DFT results

compound, symmetry, theory, remark, ΔE_f [eV atom⁻¹]
Al₂As₄B₃Sb, R3m, AM05, doubtful: it includes the strain energy of another functional's geometry, 0.09
As₃Ga₂In₄N₃, Pmm2, PET-OMAD-S (machine-learned potential), -, -0.01
AlMo₂Rh, I4/mmm, r2SCAN, -, -0.34
ordered Cd₀.₈Hg₀.₂S, I4̄, PET-OMAD-S (machine-learned potential), -, -0.54
IrNiScY, F4̄3m, SevenNet-l3i5 (machine-learned potential), -, -0.69
ordered CsK₁.₅Na₀.₅H₂F, C2, r2SCAN, -, -1.10
ordered Ga₀.₇₅Al₀.₂₅P, P3m1, optB86b-vdW, -, -0.46
Na2BaSiS4, I-42m, SCAN, -, -1.55
CaPdTe, F4̄3m, WC, -, -1.08
ordered Hf₁.₅Zr₀.₅S, P3̄m1, HSE06, -, -1.16
Ag₄CuZn, C2/m, HSE06, -, 0.01
Ba2GaVO6, Fm-3m, HSE06, doubtful: it includes the strain energy of another functional's geometry, -2.52
Al₂As₇Ga₂In₃, R3m, PET-OMAD-S+D3(BJ) (machine-learned potential), -, -0.21
Cs₂Pb₂Se₄Sr, C2/m, HSE06, -, -1.19
Mg₂SiTe₄, I4̄2m, PET-MAD-S 1.6 (machine-learned potential), -, -0.63
MoSi₃W₂Zr₃, Amm2, optPBE-vdW, -, -0.52
YScZnIn, F-43m, SevenNet-l3i5 (machine-learned potential), -, -0.41
GeIn₂N₄Zn, Pm, WC, doubtful: it includes the strain energy of another functional's geometry, -0.06
ordered Cd₀.₇₅Hg₀.₂₅Se₀.₆₂₅Te₀.₃₇₅, P3m1, PBEsol, -, -0.40
LaSe₂, C2/m, PET-OMAD-S (machine-learned potential), -, -1.53
F₅Fr₂Zn, P4/mmm, HSE06, -, -2.22
LaNaO₆Sn₂, R3, SCAN+rVV10, -, -2.43
As₂CaGa₂O₇, R32, r2SCAN+rVV10, -, -2.02
ZrTe, P-6m2, TM, -, -1.05
AuH₃Sr, R3m, PBEsol, -, -0.37
Au₂In₃Sc₂Zn, P4̄m2, r2SCAN+SOC, doubtful: it includes the strain energy of another functional's geometry, -0.47
ordered TiPtS₃.₅Te₀.₅, Cm, r2SCAN, -, -0.91
MoSnS2Se2, Pm, rVV10, -, -0.42
La4Se3SCl4, Pm, r2SCAN, -, -2.57
AgS₂Y, P3̄m1, RPA@r2SCAN, -, -1.59
Sb2Se, P4/nmm, rev-vdW-DF2, -, 0.13
Cu₅Ta, Cmmm, LDA, doubtful: it includes the strain energy of another functional's geometry, 0.19